Computed values

## Cd3Zn2S3Te2 (I-4m2), neutral Cd vacancy (next to 4 S), 30-atom cell
HSE06 hybrid DFT results
calculated widest gap near the Fermi level: 1.821 eV
calculated gap between filled and empty levels: 0.000 eV

## Zr3S2Te4 (R3)
rev-vdW-DF2 results
volume: 27.9 Å³/atom